DFT results

Within r²SCAN with HSE06 band edges, a P-site vacancy (V_P) in Be2Ge2AsP3 (C2) (2b site (0, 0.78, 0.5)) is found to have a donor level (1+/0) above E_v of 0.65 eV, a donor level (1+/0) below E_c of 0.83 eV, an acceptor level (0/1-) above E_v of 1.03 eV and an acceptor level (0/1-) below E_c of 0.45 eV.